Computed values

[r²SCAN] YIr2Pt5Al4 (space group I4/mmm): formation energy = -1.11 eV/atom
[r²SCAN] ScMnAu4 (space group P4/mmm): formation energy = -0.57 eV/atom
[r2SCAN+rVV10] Be2Sn2As3P (space group C2): formation energy = -0.26 eV/atom
[r2SCAN+rVV10] ZnSb2 (space group Pna21), no spin: formation energy = -0.04 eV/atom
[r²SCAN] Y3TcO7 (space group C2221): formation energy = -3.19 eV/atom
[r²SCAN] Lu2RuO5 (space group P42/m): formation energy = -2.79 eV/atom
[r2SCAN+rVV10] ZnRh2SnO6 (space group Pca21): formation energy = -1.37 eV/atom
[r²SCAN] K2CuBi (space group Cmcm): formation energy = -0.31 eV/atom
[r2SCAN+rVV10] In2HfGeTe6 (space group P-3m1): formation energy = -0.45 eV/atom
[r²SCAN] YInW2N6 (space group P21/c): formation energy = -0.71 eV/atom
[r²SCAN] Ga7Ge2 (space group C2/m): formation energy = 0.05 eV/atom
[r²SCAN] Ti2FeB6 (space group P6/mmm): formation energy = -0.74 eV/atom
[r2SCAN+rVV10] BeAl2Sn2N4 (space group Pmc21): formation energy = -0.93 eV/atom
[r²SCAN] ZnAl2SiO6 (space group P2/c): formation energy = -2.87 eV/atom
[r²SCAN] Li3IrO3 (space group Immm): formation energy = -1.51 eV/atom
[r2SCAN+U+rVV10] TiW2O7 (space group P-1): formation energy = -2.44 eV/atom
[r2SCAN+U+rVV10] Mn3Si4O12 (space group P-1): formation energy = -2.68 eV/atom
[r2SCAN+rVV10] ThCu5Sb2 (space group P21/m), spin polarisation off: formation energy = -0.29 eV/atom
[r²SCAN] WBe2 (space group P6/mmm): formation energy = -0.12 eV/atom
[r²SCAN] CaCu (space group P21/m), spin polarisation off: formation energy = -0.09 eV/atom
[r²SCAN] ferroelectric orthorhombic HfO2: formation energy = -3.78 eV/atom; vs lab value: HfO2 (monoclinic, P21/c): formation enthalpy = -1113 kJ/mol (298 K)
[r²SCAN] NaLiCuOF2 (space group P-1): formation energy = -2.24 eV/atom
[r2SCAN+rVV10] HfNi4As4 (space group P21/m): formation energy = -0.41 eV/atom
[r²SCAN] Ti2NbC2 (space group R-3m): formation energy = -0.78 eV/atom
[r²SCAN] Mn3Rh4O11H (space group P-6m2): formation energy = -1.37 eV/atom
[r2SCAN+rVV10] Ti3As4 (space group C2/m): formation energy = -0.81 eV/atom
[r2SCAN+rVV10] Y2C3Sb (space group C2/m): formation energy = -0.59 eV/atom
[r²SCAN] Mg3Ru2In5 (space group P1): formation energy = -0.06 eV/atom
[r²SCAN] Mg2Ga2O5 (space group Pmma): formation energy = -2.49 eV/atom
[r²SCAN] Ru7C (space group P63/mmc): formation energy = 0.23 eV/atom
[r2SCAN+rVV10] CuSnOF7 (space group Pc): formation energy = -2.00 eV/atom
[r²SCAN] YPt4In2 (space group I4/mmm): formation energy = -0.77 eV/atom